{"formula": "diamond (carbon)", "case": "C-vacancy-assisted migration of C-site Te, path: the lowest for long-range travel, charge 0", "xc": "DFT (r2SCAN)", "remark": "depends on the cell's size", "migration energy [eV]": 10.71}
{"formula": "cubic TiRu", "sg": "Pm-3m", "case": "vacancy-assisted Sc migration, begun from Sc on an Ru site and an Ru vacancy, lowest pair configuration with Sc relocated to an Ti site", "xc": "PBEsol on r²SCAN geometries", "remark": "not checked against measurements; a structure wasn't relaxed in its final electronic state; an upper bound; activation energies built on it missed their lab check", "E_m (3D) [eV]": 4.36, "highest transition-state energy among the impurity hops, referenced to the ground-state impurity–vacancy complex [eV]": 2.64}
{"formula": "diffusion of the pair of substitutional S and a vacancy on Al sites along the coincidence interface of Al3Sc(111) with N-terminated TiN(111)", "case": "matched at 1:4 surface cells, rotated by 0°, TiN strained by -3.4% and -3.4%", "xc": "DFT-PBEsol", "remark": "the same calculation in r2SCAN missed its lab check; an idealized interface", "ΔE_m ([10-1]) [eV]": 1.40, "ΔE_m ([-12-1]) [eV]": 1.40, "minimum migration barrier over directions, relative to the bulk value [eV]": 0.05, "migration barrier in the easiest direction minus the bulk's, plus the segregation energy [eV]": -0.49}
{"formula": "diffusion of the pair of substitutional Sb and a vacancy on Si sites along the (113) twin boundary in C54 TiSi2", "case": "with a the shortest axis and c the longest", "xc": "DFT (r2SCAN)", "remark": "not checked against measurements", "ΔE_m ([1-10]) [eV]": 1.99, "in-plane diffusion barrier ⊥ [1-10] [eV]": 2.57, "minimum migration barrier over directions, relative to the bulk value [eV]": 1.09, "migration barrier in the easiest direction minus the bulk's, plus the segregation energy [eV]": -1.45}
{"formula": "diffusion of the pair of substitutional As and a vacancy on Si sites along the Σ5 (001) twist grain boundary in diamond-cubic Si", "case": "q = 0", "xc": "hybrid DFT (HSE06)", "remark": "not checked against measurements; the saddle's electronic state is unsure", "ΔE_m ([310]) [eV]": 2.21, "minimum migration barrier over directions, relative to the bulk value [eV]": 1.04, "migration barrier in the easiest direction minus the bulk's, plus the segregation energy [eV]": -1.11}
{"formula": "HfC", "sg": "Fm-3m", "case": "Li migration by the interstitial mechanism", "xc": "RPBE on r²SCAN geometries", "remark": "not checked against measurements", "E_m (3D) [eV]": 1.50, "solution energy at the highest saddle point, relative to bulk Li [eV]": 5.14}
{"formula": "hexagonal molybdenum monophosphide", "sg": "P-6m2", "case": "vacancy-assisted Pt migration, substitutional on the Mo site, paired with V_Mo", "xc": "DFT (r2SCAN)", "remark": "not checked against measurements; a structure wasn't relaxed in its final electronic state; a saddle isn't fully relaxed; an upper bound; activation energies built on it missed their lab check", "barrier to migration parallel to the (001) plane [eV]": 3.73, "upper bound on the 3D migration barrier [eV]": 5.28, "highest transition-state energy among the impurity hops, referenced to the ground-state impurity–vacancy complex [eV]": 0.68}
{"formula": "diffusion of the Si self-interstitial in bulk Pnma NiSi", "xc": "DFT-PBEsol", "remark": "the same calculation in r2SCAN missed its lab check; the defect's lowest form includes an antisite, and might come apart", "E_m [eV]": 1.13}
{"formula": "IrAl", "sg": "Pm-3m", "case": "V migration by the vacancy mechanism, on Ir's site, paired with a vacancy of Ir", "xc": "DFT (r2SCAN)", "remark": "not checked against measurements; the ideal crystal is unstable in this method; an upper bound; activation energies built on it missed their lab check", "E_m (3D) [eV]": 5.18, "highest transition-state energy among the impurity hops, referenced to the ground-state impurity–vacancy complex [eV]": 3.43}
{"formula": "diffusion of the pair of substitutional Mn and a vacancy on Al sites along the Σ5 (210)[001] symmetric tilt grain boundary in L12 Al3Sc", "xc": "DFT (r2SCAN)", "remark": "not checked against measurements", "ΔE_m ([001]) [eV]": 1.00, "ΔE_m ([1-20]) [eV]": 1.59, "minimum migration barrier over directions, relative to the bulk value [eV]": -0.19, "migration barrier in the easiest direction minus the bulk's, plus the segregation energy [eV]": -1.66}
{"formula": "diffusion of the pair of substitutional Mn and a vacancy on Si sites along the (114)[1-10] symmetric tilt grain boundary in C11b MoSi2", "xc": "DFT (r2SCAN)", "remark": "not checked against measurements; a path might leave an antisite behind", "ΔE_m ([22-1]) [eV]": 4.91, "minimum migration barrier over directions, relative to the bulk value [eV]": 1.17, "migration barrier in the easiest direction minus the bulk's, plus the segregation energy [eV]": -2.30}
{"formula": "tetragonal Ti2CN", "sg": "I41/amd", "case": "vacancy-assisted Pt migration, ordered alloy, substitutional on the Ti site, paired with a Ti vacancy", "xc": "RPBE on r²SCAN geometries", "remark": "not checked against measurements; activation energies built on it missed their lab check", "E_m (3D) [eV]": 3.45, "highest transition-state energy among the impurity hops, referenced to the ground-state impurity–vacancy complex [eV]": 1.59}